First-principles data

Task: estimate the r2SCAN result for orthorhombic CsHO₅Si₂ (Pnma).
Answer: elastic constant (C11) 49.2 GPa, elastic constant (C12) 20.5 GPa, elastic constant (C13) 13.2 GPa, elastic constant (C22) 39.4 GPa, elastic constant (C23) 22.4 GPa and elastic constant (C33) 76.6 GPa

Q: What does r²SCAN+rVV10 give for orthorhombic Br₂IORb₅ (Immm)?
A: The elastic constant (C11) is 34.6 GPa, the elastic constant (C12) is 6.6 GPa, the elastic constant (C13) is 7.3 GPa, the elastic constant (C22) is 21.4 GPa, the elastic constant (C23) is 11.6 GPa and the elastic constant (C33) is 35.4 GPa.

Q: What does r2SCAN give for hexagonal AgLaMg (P6̄m2)?
A: The formation energy is -0.19 eV per atom.

Task: estimate the r2SCAN result for hexagonal FSeU (P6̄m2).
Answer: nearest neighbours (U–F) 2.41 Å and nearest neighbours (U–Se) 3.15 Å